Calculated properties

r2SCAN+rVV10 predicts that a (100) slab of monoclinic BaNi₃P₂ in C2/m, no. 12 (film thickness 6.6 Å) has a surface energy of 1.18 J/m2.
HSEsol+SOC predicts that a (010) slab of orthorhombic In₃Al₂As₄Sb in Imm2, no. 44 (film thickness 4.3 Å) (remark: doubtful: it includes the strain energy of another functional's geometry) has a surface energy of 0.55 J/m2.
HSE12s predicts that the (001) surface of MnPt3Cu in Cmcm (7.7 Å film) (remark: not the ground state; doubtful: it includes the strain energy of another functional's geometry) has a surface energy of 1.78 J/m2.
PBEsol predicts that a (100) slab of tetragonal PtAu₃ in I4/mmm, no. 139 (film thickness 8.2 Å) has a surface energy of 1.46 J/m2.